Computed values

r2SCAN meta-GGA run on TlGeS2 [#62] finished: density = 5.31 g/cm³, energy above competing phases = 0 meV/atom, cohesive energy = 3.44 eV/atom
r2SCAN meta-GGA run on ordered In0.75Ga1.25O3 (100) [#230] finished: surface energy = 1.37 J/m2
r2SCAN meta-GGA run on Fe5GeB2 (001) [#140] finished: adsorption energy of F by r2SCAN = -0.598 eV
r2SCAN+rVV10 run on Cu8Cd4Sn3TaTe8Se8 [Imm2] finished: largest atomic moment = 0.46 μB, magnetisation = 0.00 T, lead of parallel spins over the best other order = -19 meV per magnetic atom